Relaxed structures from a DFT study of these cases, among others:
- the reaction HCl(g) → HCl(surface, split or whole) on amorphous HfO2 with 6.7 OH per nm², after adsorbing 0.8 HCl per nm²
- the removal of one surface atom as H2O(g) on amorphous HfO2 with 6.7 OH per nm², after adsorbing 0.8 HCl per nm²
- the reaction HCl(g) → HCl(surface, split or whole) on amorphous HfO2 with 6.7 OH per nm², after adsorbing 1.7 HCl per nm²
- the removal of one surface atom as H2O(g) on amorphous HfO2 with 6.7 OH per nm², after adsorbing 1.7 HCl per nm²
- the reaction HCl(g) → HCl(surface, split or whole) on amorphous HfO2 with 6.7 OH per nm², after adsorbing 3.3 HCl per nm²
- the removal of one surface atom as H2O(g) on amorphous HfO2 with 6.7 OH per nm², after adsorbing 3.3 HCl per nm²
- the reaction HCl(g) → HCl(surface, split or whole) on amorphous HfO2 with 6.7 OH per nm², after adsorbing 5.0 HCl per nm²
- the removal of one surface atom as HfCl4(g) on amorphous HfO2 with 6.7 OH per nm², after adsorbing 5.0 HCl per nm²

They can include metastable forms and reference structures, such as a clean host or a free molecule. Learned potentials proposed many of the starting structures, and made any amorphous part.

The starting surface (H14Hf28O63), relaxed in r2SCAN+rVV10 with the first 49 atoms held:
105
Lattice="11.0452 0 0 -0.3012 10.8186 0 0 0 32" pbc="T T F"
H 3.936 6.808 2
O 4.147 7.473 2.655
H 0.503 1.544 3.021
H 2.618 3.776 3.005
O 1.034 0.885 3.479
O 1.971 3.436 3.627
H 6.892 8.544 3.691
O 1.544 9.102 3.87
O 9.528 8.735 4.066
Hf 3.057 7.979 4.209
H 4.377 10.627 4.22
O 2.018 6.307 4.3
O 4.565 9.685 4.311
O 6.901 8.257 4.61
Hf -0.088 9.996 4.559
O 10.165 4.413 4.75
Hf 2.333 1.742 4.914
O 4.261 1.958 4.916
Hf 1.026 4.792 4.981
H 6.879 6.044 4.958
O 9.872 0.572 5.287
O 6.962 5.309 5.578
O 7.571 2.533 5.751
Hf 8.725 8.243 5.782
O 1.72 0.124 5.932
Hf 5.617 9.168 6.042
O 1.548 3.061 6.13
Hf 8.717 4.309 6.109
O 3.958 7.954 6.117
Hf 5.618 2.347 6.356
O 9.403 6.454 6.389
O 10.53 9.066 6.431
O 5.564 0.263 6.567
Hf 8.797 1.012 6.78
O 7.66 9.826 6.836
O 0.983 5.385 6.872
O 5.046 4.194 6.951
O 6.887 7.56 6.973
O 9.74 2.813 7.215
Hf 6.206 5.764 7.69
O 1.466 8.172 7.661
Hf 0.733 10.249 7.7
Hf -0.152 6.857 7.828
Hf 0.517 3.438 7.92
O 7.726 4.499 7.956
O 4.279 2.079 8.061
O 6.846 1.814 8.203
Hf 3.387 7.977 8.179
O 5.192 9.052 8.168
O 9.956 0.164 8.264
O 0.977 1.478 8.336
O 4.174 6.114 8.329
O 2.794 10.178 8.55
Hf 5.156 0.3 8.634
O 10.299 5.038 8.596
Hf 7.384 8.697 8.744
Hf 4.027 4.006 8.768
O 9.407 8.091 8.79
O 2.089 3.868 9.159
O 6.732 6.886 9.468
O 6.69 10.459 9.489
Hf 7.484 3.126 9.61
O 5.775 4.245 9.606
O 0.45 9.904 9.728
O 0.391 6.872 9.918
Hf 10.791 1.064 9.991
O -0.072 3.154 10.234
O 3.023 8.109 10.244
O 8.861 1.725 10.258
O 4.433 0.15 10.53
Hf 10.227 5.154 10.581
O 8.283 4.699 10.8
Hf 10.157 8.594 10.752
O 7.943 8.765 10.833
Hf 2.248 10.082 10.758
H 5.8 4.863 10.924
O 3.203 5.2 11.011
Hf 7.915 0.129 11.141
O 1.578 1.227 11.066
O 6.565 1.867 11.091
Hf 1.864 3.327 11.161
O 3.906 2.86 11.295
Hf 7.42 6.693 11.376
Hf 1.931 6.802 11.374
O 9.631 10.52 11.395
O 9.46 6.839 11.62
O 0.749 5.05 11.82
O 5.883 5.305 11.843
O 0.994 8.62 11.859
Hf 4.93 1.325 12.083
O 3.115 10.678 12.707
O 6.246 10.702 12.709
Hf 4.19 4.673 12.801
O 6.636 7.646 12.951
H 6.15 9.774 12.998
O 2.353 3.589 13.245
O 2.963 6.457 13.166
H 6.049 7.143 13.537
H 2.512 10.731 13.453
O 5.044 2.804 13.609
H 1.681 4.164 13.63
H 3.165 6.919 13.983
H 5.419 2.805 14.491
O 4.911 5.531 14.49
H 5.652 5.2 14.999

The surface at one coverage (ClH15Hf28O63), relaxed in r2SCAN+rVV10 with the first 49 atoms held:
107
Lattice="11.0452 0 0 -0.3012 10.8186 0 0 0 32" pbc="T T F"
H 3.936 6.808 2
O 4.147 7.473 2.655
H 0.503 1.544 3.021
H 2.618 3.776 3.005
O 1.034 0.885 3.479
O 1.971 3.436 3.627
H 6.892 8.544 3.691
O 1.544 9.102 3.87
O 9.528 8.735 4.066
Hf 3.057 7.979 4.209
H 4.377 10.627 4.22
O 2.018 6.307 4.3
O 4.565 9.685 4.311
O 6.901 8.257 4.61
Hf -0.088 9.996 4.559
O 10.165 4.413 4.75
Hf 2.333 1.742 4.914
O 4.261 1.958 4.916
Hf 1.026 4.792 4.981
H 6.879 6.044 4.958
O 9.872 0.572 5.287
O 6.962 5.309 5.578
O 7.571 2.533 5.751
Hf 8.725 8.243 5.782
O 1.72 0.124 5.932
Hf 5.617 9.168 6.042
O 1.548 3.061 6.13
Hf 8.717 4.309 6.109
O 3.958 7.954 6.117
Hf 5.618 2.347 6.356
O 9.403 6.454 6.389
O 10.53 9.066 6.431
O 5.564 0.263 6.567
Hf 8.797 1.012 6.78
O 7.66 9.826 6.836
O 0.983 5.385 6.872
O 5.046 4.194 6.951
O 6.887 7.56 6.973
O 9.74 2.813 7.215
Hf 6.206 5.764 7.69
O 1.466 8.172 7.661
Hf 0.733 10.249 7.7
Hf -0.152 6.857 7.828
Hf 0.517 3.438 7.92
O 7.726 4.499 7.956
O 4.279 2.079 8.061
O 6.846 1.814 8.203
Hf 3.387 7.977 8.179
O 5.192 9.052 8.168
O 9.956 0.181 8.242
O 0.98 1.486 8.333
O 4.21 6.12 8.39
O 2.759 10.126 8.547
O 10.314 5.035 8.598
Hf 5.25 0.322 8.677
Hf 4.044 3.942 8.81
O 9.404 8.116 8.819
Hf 7.4 8.725 8.772
O 2.105 3.985 9.168
O 6.873 6.838 9.36
Hf 7.441 3.125 9.61
O 6.719 10.448 9.604
O 0.388 9.895 9.707
O 5.768 4.43 9.876
O 0.407 6.84 9.936
Hf 10.749 1.054 9.973
O 8.826 1.785 10.195
O -0.018 3.135 10.225
O 3.037 8.058 10.289
O 4.351 0.144 10.48
Hf 10.323 5.119 10.59
O 8.362 4.704 10.671
Hf 2.195 10.044 10.697
O 3.962 2.931 10.761
Hf 10.105 8.597 10.778
O 6.388 1.891 10.921
O 1.593 1.197 10.997
O 7.874 8.613 10.959
H 4.841 7.209 11.082
Hf 1.907 3.287 11.166
Hf 7.513 6.565 11.222
Hf 7.837 0.355 11.32
O 3.234 5.262 11.26
O 9.524 10.519 11.313
Hf 1.878 6.829 11.469
O 9.528 6.781 11.646
O 5.44 6.728 11.677
O 0.904 8.654 11.828
Hf 4.984 4.631 11.897
O 0.841 4.958 11.873
Hf 4.598 1.388 12.031
O 5.862 10.8 12.619
O 3.001 10.597 12.675
O 6.886 5.233 12.775
H 5.532 9.922 12.836
O 2.832 2.557 12.972
H 7.52 4.529 12.972
O 5.457 2.951 13.168
H 2.599 0.036 13.281
Cl 8.458 1.956 13.286
H 6.409 2.761 13.319
O 2.595 7.066 13.364
H 3.053 3.135 13.712
H 3.504 6.054 13.792
O 4.114 5.2 13.851
H 2.363 7.837 13.885
H 4.762 5.295 14.555

The surface at one coverage (Cl2H16Hf28O63), relaxed in r2SCAN+rVV10 with the first 49 atoms held:
109
Lattice="11.0452 0 0 -0.3012 10.8186 0 0 0 32" pbc="T T F"
H 3.936 6.808 2
O 4.147 7.473 2.655
H 0.503 1.544 3.021
H 2.618 3.776 3.005
O 1.034 0.885 3.479
O 1.971 3.436 3.627
H 6.892 8.544 3.691
O 1.544 9.102 3.87
O 9.528 8.735 4.066
Hf 3.057 7.979 4.209
H 4.377 10.627 4.22
O 2.018 6.307 4.3
O 4.565 9.685 4.311
O 6.901 8.257 4.61
Hf -0.088 9.996 4.559
O 10.165 4.413 4.75
Hf 2.333 1.742 4.914
O 4.261 1.958 4.916
Hf 1.026 4.792 4.981
H 6.879 6.044 4.958
O 9.872 0.572 5.287
O 6.962 5.309 5.578
O 7.571 2.533 5.751
Hf 8.725 8.243 5.782
O 1.72 0.124 5.932
Hf 5.617 9.168 6.042
O 1.548 3.061 6.13
Hf 8.717 4.309 6.109
O 3.958 7.954 6.117
Hf 5.618 2.347 6.356
O 9.403 6.454 6.389
O 10.53 9.066 6.431
O 5.564 0.263 6.567
Hf 8.797 1.012 6.78
O 7.66 9.826 6.836
O 0.983 5.385 6.872
O 5.046 4.194 6.951
O 6.887 7.56 6.973
O 9.74 2.813 7.215
Hf 6.206 5.764 7.69
O 1.466 8.172 7.661
Hf 0.733 10.249 7.7
Hf -0.152 6.857 7.828
Hf 0.517 3.438 7.92
O 7.726 4.499 7.956
O 4.279 2.079 8.061
O 6.846 1.814 8.203
Hf 3.387 7.977 8.179
O 5.192 9.052 8.168
O 9.967 0.162 8.239
O 0.985 1.484 8.331
O 4.175 6.118 8.34
O 10.291 5.044 8.59
O 2.783 10.149 8.556
Hf 5.217 0.307 8.656
Hf 4.025 3.99 8.767
O 9.402 8.102 8.799
Hf 7.383 8.726 8.772
O 2.082 3.899 9.167
O 6.775 6.87 9.441
Hf 7.465 3.122 9.61
O 5.764 4.273 9.616
O 6.689 10.446 9.587
O 0.446 9.89 9.716
O 0.393 6.862 9.918
Hf 10.766 1.06 9.965
O 8.842 1.73 10.226
O 10.95 3.157 10.209
O 3.078 8.09 10.296
O 4.391 0.153 10.506
Hf 10.211 5.15 10.572
Hf 10.139 8.585 10.742
Hf 2.223 10.095 10.746
O 8.247 4.745 10.767
H 5.791 4.847 10.939
O 7.958 8.725 10.909
O 1.55 1.234 11.042
O 6.493 1.876 11.023
O 3.204 5.227 11.037
Hf 1.82 3.31 11.145
O 3.866 2.893 11.242
H 4.759 7.865 11.233
Hf 7.961 0.215 11.296
Hf 7.397 6.671 11.344
O 9.651 10.505 11.321
Hf 1.893 6.802 11.395
O 9.452 6.818 11.623
O 0.733 5.043 11.818
O 5.53 7.916 11.834
O 5.874 5.279 11.878
O 0.986 8.608 11.858
Hf 4.882 1.346 12.046
H 5.632 8.869 12.085
O 5.954 10.474 12.556
O 3.024 10.744 12.686
Hf 4.147 4.651 12.759
O 2.349 3.539 13.223
O 2.941 6.414 13.203
H 2.68 0.053 13.388
Cl 8.471 1.315 13.527
H 6.293 10.488 13.461
O 5.046 2.814 13.551
O 7.44 6.922 13.57
H 1.664 4.047 13.673
H 8.269 6.736 14.021
H 3.108 6.908 14.009
H 6.7 6.51 14.087
H 5.743 2.931 14.204
Cl 5.137 5.51 14.946

The surface at one coverage (Cl2H16Hf28O63), relaxed in r2SCAN+rVV10 with the first 49 atoms held:
109
Lattice="11.0452 0 0 -0.3012 10.8186 0 0 0 32" pbc="T T F"
H 3.936 6.808 2
O 4.147 7.473 2.655
H 0.503 1.544 3.021
H 2.618 3.776 3.005
O 1.034 0.885 3.479
O 1.971 3.436 3.627
H 6.892 8.544 3.691
O 1.544 9.102 3.87
O 9.528 8.735 4.066
Hf 3.057 7.979 4.209
H 4.377 10.627 4.22
O 2.018 6.307 4.3
O 4.565 9.685 4.311
O 6.901 8.257 4.61
Hf -0.088 9.996 4.559
O 10.165 4.413 4.75
Hf 2.333 1.742 4.914
O 4.261 1.958 4.916
Hf 1.026 4.792 4.981
H 6.879 6.044 4.958
O 9.872 0.572 5.287
O 6.962 5.309 5.578
O 7.571 2.533 5.751
Hf 8.725 8.243 5.782
O 1.72 0.124 5.932
Hf 5.617 9.168 6.042
O 1.548 3.061 6.13
Hf 8.717 4.309 6.109
O 3.958 7.954 6.117
Hf 5.618 2.347 6.356
O 9.403 6.454 6.389
O 10.53 9.066 6.431
O 5.564 0.263 6.567
Hf 8.797 1.012 6.78
O 7.66 9.826 6.836
O 0.983 5.385 6.872
O 5.046 4.194 6.951
O 6.887 7.56 6.973
O 9.74 2.813 7.215
Hf 6.206 5.764 7.69
O 1.466 8.172 7.661
Hf 0.733 10.249 7.7
Hf -0.152 6.857 7.828
Hf 0.517 3.438 7.92
O 7.726 4.499 7.956
O 4.279 2.079 8.061
O 6.846 1.814 8.203
Hf 3.387 7.977 8.179
O 5.192 9.052 8.168
O 9.974 0.174 8.238
O 0.99 1.505 8.36
O 4.154 6.153 8.371
O 2.762 10.193 8.536
Hf 5.243 0.343 8.641
O 10.317 5.054 8.637
Hf 4.038 3.946 8.815
O 9.37 8.1 8.757
Hf 7.336 8.734 8.764
O 2.057 4.121 9.24
O 6.789 6.861 9.409
Hf 7.388 3.191 9.618
O 5.783 4.415 9.592
O 6.688 10.475 9.599
O 0.408 9.854 9.729
Hf 10.705 1.054 9.976
O 0.384 6.897 9.994
O 8.796 1.775 10.23
O -0.051 3.13 10.255
O 2.91 8.145 10.264
O 4.393 0.189 10.474
O 3.84 2.838 10.621
Hf 10.32 5.116 10.618
Hf 2.261 10.143 10.634
Hf 10.001 8.574 10.675
O 8.338 4.692 10.763
O 7.904 8.649 10.862
O 1.52 1.175 11.028
O 6.419 1.998 11.08
Hf 1.922 3.2 11.15
Hf 7.838 0.331 11.319
Hf 7.44 6.577 11.253
O 9.533 10.498 11.305
Hf 1.983 6.78 11.44
O 3.534 5.546 11.646
O 9.448 6.798 11.637
O 0.939 4.983 11.825
Hf 4.634 1.511 11.974
O 0.817 8.634 11.977
O 5.809 7.554 12.204
H 5.704 8.522 12.183
O 5.826 10.594 12.484
H 6.723 4.351 12.599
O 6.475 5.281 12.647
O 2.952 10.684 12.63
H 0.738 8.899 12.899
O 2.911 2.58 12.951
H 2.573 0.299 13.16
Hf 4.623 6.127 13.208
O 2.835 7.324 13.267
H 5.968 10.485 13.431
Cl 8.479 1.475 13.531
H 3.18 3.256 13.601
O 5.548 2.247 13.821
H 2.84 8.129 13.794
H 6.528 2.143 13.911
H 5.207 3.122 14.182
O 4.32 4.457 14.378
H 4.299 4.655 15.321
Cl 5.053 7.368 15.292

The surface at one coverage (Cl4H18Hf28O63), relaxed in r2SCAN+rVV10 with the first 49 atoms held:
113
Lattice="11.0452 0 0 -0.3012 10.8186 0 0 0 32" pbc="T T F"
H 3.936 6.808 2
O 4.147 7.473 2.655
H 0.503 1.544 3.021
H 2.618 3.776 3.005
O 1.034 0.885 3.479
O 1.971 3.436 3.627
H 6.892 8.544 3.691
O 1.544 9.102 3.87
O 9.528 8.735 4.066
Hf 3.057 7.979 4.209
H 4.377 10.627 4.22
O 2.018 6.307 4.3
O 4.565 9.685 4.311
O 6.901 8.257 4.61
Hf -0.088 9.996 4.559
O 10.165 4.413 4.75
Hf 2.333 1.742 4.914
O 4.261 1.958 4.916
Hf 1.026 4.792 4.981
H 6.879 6.044 4.958
O 9.872 0.572 5.287
O 6.962 5.309 5.578
O 7.571 2.533 5.751
Hf 8.725 8.243 5.782
O 1.72 0.124 5.932
Hf 5.617 9.168 6.042
O 1.548 3.061 6.13
Hf 8.717 4.309 6.109
O 3.958 7.954 6.117
Hf 5.618 2.347 6.356
O 9.403 6.454 6.389
O 10.53 9.066 6.431
O 5.564 0.263 6.567
Hf 8.797 1.012 6.78
O 7.66 9.826 6.836
O 0.983 5.385 6.872
O 5.046 4.194 6.951
O 6.887 7.56 6.973
O 9.74 2.813 7.215
Hf 6.206 5.764 7.69
O 1.466 8.172 7.661
Hf 0.733 10.249 7.7
Hf -0.152 6.857 7.828
Hf 0.517 3.438 7.92
O 7.726 4.499 7.956
O 4.279 2.079 8.061
O 6.846 1.814 8.203
Hf 3.387 7.977 8.179
O 5.192 9.052 8.168
O 9.995 0.158 8.234
O 1.01 1.488 8.333
O 4.167 6.149 8.381
O 10.284 5.056 8.608
O 2.784 10.178 8.575
Hf 5.242 0.343 8.668
O 9.386 8.109 8.75
Hf 4.018 3.927 8.823
Hf 7.347 8.732 8.762
O 2.039 4.081 9.203
O 6.806 6.883 9.456
Hf 7.446 3.195 9.607
O 5.775 4.375 9.616
O 6.689 10.479 9.583
O 0.45 9.835 9.718
O 0.414 6.892 9.948
Hf 10.756 1.054 9.953
O 8.834 1.753 10.187
O -0.061 3.13 10.182
O 3.012 8.087 10.292
O 4.419 0.139 10.559
O 3.831 2.754 10.608
Hf 10.221 5.141 10.587
Hf 2.276 10.136 10.634
Hf 10.048 8.585 10.662
O 8.26 4.731 10.826
O 7.962 8.774 10.845
O 1.607 1.148 10.985
O 6.465 1.96 10.986
Hf 1.851 3.238 11.148
H 5.714 4.986 11.123
H 4.703 8.02 11.141
Hf 7.93 0.284 11.284
O 9.639 10.523 11.323
O 3.254 5.11 11.365
Hf 1.98 6.672 11.378
Hf 7.386 6.752 11.392
O 9.45 6.833 11.534
O 5.512 8.094 11.681
O 0.776 5.026 11.83
Hf 4.775 1.616 11.953
O 5.846 5.455 12.009
O 0.906 8.554 11.973
H 5.576 9.024 11.993
O 5.945 10.714 12.546
O 3.073 2.946 12.93
H 0.863 8.88 12.88
O 0.454 2.687 13.035
H 10.692 2.129 13.088
Hf 4.191 4.852 13.157
O 3.019 6.761 13.179
Cl 2.948 10.563 13.196
O 5.469 3.12 13.321
H 6.43 3.237 13.342
Cl 8.61 1.575 13.415
H 0.197 3.527 13.437
H 6.152 10.595 13.481
H 2.63 2.678 13.748
Cl 7.632 7.608 13.799
H 2.972 7.328 13.951
H 6.209 6.515 14.411
O 5.454 5.883 14.596
Cl 3.007 4.579 15.346
H 5.183 5.898 15.52

The surface at one coverage (Cl6H20Hf28O63), relaxed in r2SCAN+rVV10 with the first 49 atoms held:
117
Lattice="11.0452 0 0 -0.3012 10.8186 0 0 0 32" pbc="T T F"
H 3.936 6.808 2
O 4.147 7.473 2.655
H 0.503 1.544 3.021
H 2.618 3.776 3.005
O 1.034 0.885 3.479
O 1.971 3.436 3.627
H 6.892 8.544 3.691
O 1.544 9.102 3.87
O 9.528 8.735 4.066
Hf 3.057 7.979 4.209
H 4.377 10.627 4.22
O 2.018 6.307 4.3
O 4.565 9.685 4.311
O 6.901 8.257 4.61
Hf -0.088 9.996 4.559
O 10.165 4.413 4.75
Hf 2.333 1.742 4.914
O 4.261 1.958 4.916
Hf 1.026 4.792 4.981
H 6.879 6.044 4.958
O 9.872 0.572 5.287
O 6.962 5.309 5.578
O 7.571 2.533 5.751
Hf 8.725 8.243 5.782
O 1.72 0.124 5.932
Hf 5.617 9.168 6.042
O 1.548 3.061 6.13
Hf 8.717 4.309 6.109
O 3.958 7.954 6.117
Hf 5.618 2.347 6.356
O 9.403 6.454 6.389
O 10.53 9.066 6.431
O 5.564 0.263 6.567
Hf 8.797 1.012 6.78
O 7.66 9.826 6.836
O 0.983 5.385 6.872
O 5.046 4.194 6.951
O 6.887 7.56 6.973
O 9.74 2.813 7.215
Hf 6.206 5.764 7.69
O 1.466 8.172 7.661
Hf 0.733 10.249 7.7
Hf -0.152 6.857 7.828
Hf 0.517 3.438 7.92
O 7.726 4.499 7.956
O 4.279 2.079 8.061
O 6.846 1.814 8.203
Hf 3.387 7.977 8.179
O 5.192 9.052 8.168
O 10.014 0.193 8.203
O 1.064 1.497 8.387
O 4.175 6.152 8.354
O 2.807 10.152 8.55
O 10.281 5.057 8.58
Hf 5.247 0.339 8.651
Hf 4.001 3.935 8.787
O 9.384 8.133 8.784
Hf 7.352 8.697 8.783
O 2.039 4.141 9.2
O 6.797 6.858 9.489
Hf 7.408 3.209 9.594
O 5.748 4.4 9.588
O 6.695 10.477 9.554
O 0.449 9.893 9.713
Hf 10.705 1.095 9.914
O 0.397 6.918 9.986
O 8.805 1.793 10.178
O -0.025 3.144 10.155
O 2.909 8.06 10.287
O 4.384 0.198 10.537
O 3.813 2.821 10.597
Hf 10.234 5.142 10.553
Hf 2.33 9.992 10.582
Hf 10.026 8.629 10.749
O 8.273 4.694 10.799
O 7.899 8.732 10.875
O 6.445 1.996 10.996
H 5.522 5.15 11.033
O 1.576 1.124 11.137
Hf 1.884 3.404 11.18
O 9.574 10.588 11.226
Hf 7.874 0.286 11.254
Hf 7.462 6.631 11.413
O 3.139 5.181 11.514
O 9.471 6.809 11.516
Hf 1.844 6.774 11.602
O 0.749 5.031 11.789
Hf 4.756 1.616 11.938
O 5.712 5.576 11.922
O 0.945 8.797 11.902
H 1.257 1.066 12.067
O 6.269 0.065 12.585
H 0.766 9.071 12.815
O 3.196 2.972 12.924
H 5.68 10.026 12.915
O 8.538 1.408 13.064
H 7.986 4.502 13.137
O 3.397 7.041 13.07
O 6.812 7.924 13.074
H 9.474 1.684 13.23
Hf 4.164 5.063 13.249
Cl 3.014 10.569 13.184
Cl 0.271 2.482 13.279
O 8.056 5.438 13.374
H 7.654 8.343 13.425
O 0.81 6.941 13.624
H -0.106 7.288 13.743
Cl 9.546 8.912 13.701
H 2.748 2.733 13.751
H 6.366 7.465 13.834
H 8.044 1.394 13.89
Cl 5.818 3.071 13.884
H 3.305 7.589 13.856
H 7.433 5.545 14.119
H 0.956 6.169 14.203
Cl 2.514 4.832 15.079
Cl 5.559 6.188 15.072

The surface at one coverage (Cl8H22Hf28O63), relaxed in r2SCAN+rVV10 with the first 49 atoms held:
121
Lattice="11.0452 0 0 -0.3012 10.8186 0 0 0 32" pbc="T T F"
H 3.936 6.808 2
O 4.147 7.473 2.655
H 0.503 1.544 3.021
H 2.618 3.776 3.005
O 1.034 0.885 3.479
O 1.971 3.436 3.627
H 6.892 8.544 3.691
O 1.544 9.102 3.87
O 9.528 8.735 4.066
Hf 3.057 7.979 4.209
H 4.377 10.627 4.22
O 2.018 6.307 4.3
O 4.565 9.685 4.311
O 6.901 8.257 4.61
Hf -0.088 9.996 4.559
O 10.165 4.413 4.75
Hf 2.333 1.742 4.914
O 4.261 1.958 4.916
Hf 1.026 4.792 4.981
H 6.879 6.044 4.958
O 9.872 0.572 5.287
O 6.962 5.309 5.578
O 7.571 2.533 5.751
Hf 8.725 8.243 5.782
O 1.72 0.124 5.932
Hf 5.617 9.168 6.042
O 1.548 3.061 6.13
Hf 8.717 4.309 6.109
O 3.958 7.954 6.117
Hf 5.618 2.347 6.356
O 9.403 6.454 6.389
O 10.53 9.066 6.431
O 5.564 0.263 6.567
Hf 8.797 1.012 6.78
O 7.66 9.826 6.836
O 0.983 5.385 6.872
O 5.046 4.194 6.951
O 6.887 7.56 6.973
O 9.74 2.813 7.215
Hf 6.206 5.764 7.69
O 1.466 8.172 7.661
Hf 0.733 10.249 7.7
Hf -0.152 6.857 7.828
Hf 0.517 3.438 7.92
O 7.726 4.499 7.956
O 4.279 2.079 8.061
O 6.846 1.814 8.203
Hf 3.387 7.977 8.179
O 5.192 9.052 8.168
O 9.956 0.163 8.248
O 0.989 1.474 8.349
O 4.17 6.154 8.323
O 2.784 10.209 8.554
Hf 5.216 0.339 8.655
O 10.357 5.059 8.689
Hf 4.054 3.964 8.832
O 9.383 8.086 8.769
Hf 7.338 8.724 8.755
O 2.079 3.992 9.167
O 6.717 6.895 9.439
Hf 7.431 3.196 9.605
O 5.805 4.396 9.617
O 6.668 10.465 9.587
O 0.426 9.86 9.694
Hf 10.721 1.041 9.966
O 0.439 6.92 9.983
O -0.029 3.094 10.206
O 8.81 1.742 10.262
O 3.014 8.193 10.268
O 4.393 0.228 10.561
Hf 2.268 10.141 10.607
O 3.87 2.836 10.718
O 8.307 4.78 10.655
Hf 10.331 5.078 10.703
Hf 10.074 8.586 10.68
O 7.935 8.685 10.845
H 4.419 5.895 10.86
O 3.523 5.558 10.97
O 1.566 1.127 11.055
O 6.481 1.987 11.078
Hf 1.914 3.168 11.088
Hf 7.891 0.21 11.291
Hf 7.538 6.615 11.267
O 9.591 10.497 11.319
Hf 1.997 6.799 11.371
O 9.535 6.819 11.603
O 1.1 4.99 11.676
O 0.932 8.717 11.884
Hf 4.815 1.598 12.003
H 5.66 8.351 12.186
O 5.892 7.43 12.385
O 5.873 10.608 12.508
H 0.816 9.063 12.819
O 3.064 10.539 12.849
Cl 9.829 3.862 13.132
O 7.299 5.624 13.128
O 8.424 1.164 13.22
H 9.165 1.804 13.239
H 3.671 9.886 13.246
H 7.974 4.94 13.325
Cl 2.737 2.796 13.433
H 6.049 10.424 13.441
H 2.276 10.576 13.504
H 7.682 1.641 13.657
Cl 2.448 6.992 13.784
Cl 8.232 8.66 14.056
Cl 5.843 2.462 14.169
H 3.991 5.699 14.3
H 5.095 4.541 14.449
Hf 6.454 7.002 14.422
Cl 0.675 10.167 14.457
O 4.903 5.491 14.602
H 10.605 5.031 14.782
H 0.988 5.604 14.832
Cl 4.953 8.731 15.159
O 0.166 5.557 15.346
H 0.094 8.562 15.44
H 10.851 6.827 15.619
H 9.669 8.027 15.593
O 10.583 7.856 15.903
Cl 7.598 6.084 16.272

The surface at one coverage (Cl8H22Hf28O63), relaxed in r2SCAN+rVV10 with the first 49 atoms held:
121
Lattice="11.0452 0 0 -0.3012 10.8186 0 0 0 32" pbc="T T F"
H 3.936 6.808 2
O 4.147 7.473 2.655
H 0.503 1.544 3.021
H 2.618 3.776 3.005
O 1.034 0.885 3.479
O 1.971 3.436 3.627
H 6.892 8.544 3.691
O 1.544 9.102 3.87
O 9.528 8.735 4.066
Hf 3.057 7.979 4.209
H 4.377 10.627 4.22
O 2.018 6.307 4.3
O 4.565 9.685 4.311
O 6.901 8.257 4.61
Hf -0.088 9.996 4.559
O 10.165 4.413 4.75
Hf 2.333 1.742 4.914
O 4.261 1.958 4.916
Hf 1.026 4.792 4.981
H 6.879 6.044 4.958
O 9.872 0.572 5.287
O 6.962 5.309 5.578
O 7.571 2.533 5.751
Hf 8.725 8.243 5.782
O 1.72 0.124 5.932
Hf 5.617 9.168 6.042
O 1.548 3.061 6.13
Hf 8.717 4.309 6.109
O 3.958 7.954 6.117
Hf 5.618 2.347 6.356
O 9.403 6.454 6.389
O 10.53 9.066 6.431
O 5.564 0.263 6.567
Hf 8.797 1.012 6.78
O 7.66 9.826 6.836
O 0.983 5.385 6.872
O 5.046 4.194 6.951
O 6.887 7.56 6.973
O 9.74 2.813 7.215
Hf 6.206 5.764 7.69
O 1.466 8.172 7.661
Hf 0.733 10.249 7.7
Hf -0.152 6.857 7.828
Hf 0.517 3.438 7.92
O 7.726 4.499 7.956
O 4.279 2.079 8.061
O 6.846 1.814 8.203
Hf 3.387 7.977 8.179
O 5.192 9.052 8.168
O 10.009 0.19 8.212
O 1.06 1.496 8.384
O 4.174 6.15 8.358
Hf 5.251 0.341 8.649
O 10.28 5.064 8.59
O 2.805 10.146 8.551
Hf 4.007 3.934 8.791
O 9.381 8.138 8.771
Hf 7.346 8.706 8.772
O 2.045 4.137 9.202
O 6.798 6.868 9.449
Hf 7.416 3.207 9.604
O 5.751 4.388 9.603
O 6.696 10.478 9.553
O 0.45 9.892 9.71
Hf 10.711 1.094 9.922
O 0.382 6.925 9.997
O -0.03 3.147 10.144
O 8.812 1.785 10.174
O 2.901 8.045 10.295
O 4.399 0.164 10.532
O 3.816 2.81 10.604
Hf 10.199 5.154 10.566
Hf 2.327 9.979 10.586
Hf 10.029 8.615 10.711
O 8.239 4.72 10.813
O 7.923 8.763 10.889
O 6.448 1.975 10.999
O 1.585 1.124 11.119
H 5.619 4.952 11.128
Hf 1.873 3.403 11.178
Hf 7.9 0.267 11.25
O 9.603 10.582 11.27
Hf 7.375 6.673 11.397
O 3.141 5.159 11.547
O 9.423 6.83 11.514
Hf 1.846 6.757 11.616
O 0.735 5.034 11.777
Hf 4.746 1.586 11.922
O 0.93 8.779 11.899
H 1.268 1.059 12.05
O 5.796 5.371 12.027
O 5.692 8.017 11.959
H 5.744 8.987 12.122
H 4.851 7.684 12.355
O 5.964 10.708 12.519
H 0.75 9.086 12.803
O 3.188 2.936 12.923
O 8.494 1.335 13.109
O 3.483 7.013 13.068
H 9.414 1.688 13.201
Cl 0.244 2.474 13.229
Cl 2.988 10.563 13.153
Hf 4.178 4.962 13.284
H 7.88 1.962 13.525
O 7.796 6.708 13.529
H 6.102 10.536 13.469
O 0.904 6.918 13.63
H 2.739 2.671 13.742
H 8.481 7.359 13.822
H 0.083 7.404 13.881
H 3.339 7.535 13.88
Cl 9.748 8.939 13.949
Cl 5.785 2.854 13.958
H 7.091 6.616 14.213
H 1.094 6.194 14.261
H 7.999 9.561 14.947
Cl 2.457 4.774 15.061
Cl 5.492 5.99 15.169
Cl 6.785 9.743 15.428
H 4.09 7.471 16.047
Cl 3.181 8.4 16.005
